{"compound": "Rh3IrS6", "space_group": "P-1", "method": "r²SCAN+rVV10", "volume [Å^3/atom]": 15.6}